DFT results

Calculations on Ru1 Tc1 Ti2 in P4/mmm with r2SCAN meta-GGA yield a crystal density of 8.38 g cm⁻³, a ΔE vs. competing phases of 10 meV per atom, a cohesive energy of 6.17 eV atom⁻¹ and a density of states at the Fermi level of 0.59 per eV per atom.